When a surface Hf atom (bonded to 6 O; 0.9 Å below the adsorbate-free surface's top heavy atom) beside reacted SiF4 (split into F3Si (on Hf and O) and F (on Hf)) on clean m-HfO2(001) (coverage 0.95 per nm²) is calculated with PBEsol ΔSCF on r²SCAN+rVV10 geometries (remark: its lab check passed, but had no case like this; the surface is metastable, as it has a lower form; its calibration, in a metal, may not carry over; other products may be lower; less sure for a transition metal in a compound), the Hf 4f7/2 BE (vs. E_vac of the adsorbate-free surface, one-point calibration to experiment) is 21.79 eV.